Simulation summary

According to r2SCAN+rVV10, tantalum (110) on top of Sr-ended orthorhombic perovskite-type strontium zirconate (101) has a vertical distance across the interface of 2.42 Å.
At the r2SCAN+rVV10 level, a P-6m2 tantalum nitride (10-10)/Im-3m tungsten (100) stack shows an ideal work of separation (W_sep) of 3.72 J m⁻², a shortest film–substrate distance of 2.03 Å and a Φ(TaN) − Φ(W) of 1.12 eV.
According to r2SCAN+rVV10, a P4/nmm tin monoxide (001)/F-43m aluminum phosphide (110) stack, lattice match 2 has an ideal work of separation (W_sep) of 0.568 J m⁻², a shortest film–substrate distance of 2.75 Å and an interface dipole potential step ΔV of -0.860 eV.
According to r2SCAN+rVV10 with HSE06 band edges, Fm-3m calcium selenide (100)/F-43m lithium zinc phosphide (110), lattice match 2 has a barrier height for holes going from CaSe to LiZnP of -1.02 eV and a barrier height for electrons going from LiZnP to CaSe of -0.0291 eV.
According to r2SCAN+rVV10, a P6_3/mmc titanium monoselenide (10-10)/P6_3/mmc AlTi4N3 (0001) stack has an ideal work of separation (W_sep) of 2.90 J m⁻², a shortest film–substrate distance of 2.43 Å and a Φ(TiSe) − Φ(AlTi4N3) of -0.893 eV.
At the r2SCAN+rVV10 level, Pmmn Cu3Sn(001) on Pm-3m CsPbCl3(100) (remark: this method failed a lab check: work of separation) shows an ideal work of separation (W_sep) of 0.502 J m⁻².
At the r2SCAN+rVV10 level, an Im-3m sodium (100)/Fm-3m aluminum (100) stack shows an ideal work of separation (W_sep) of 0.918 J m⁻², a shortest film–substrate distance of 3.05 Å and a Φ(Na) − Φ(Al) of -1.70 eV.
At the r2SCAN+rVV10 level, a Fm-3m gold (111)/Imma magnesium heptaboride (011) stack, lattice match 3 (remark: this method failed a lab check: work of separation) shows an ideal work of separation (W_sep) of 2.54 J m⁻².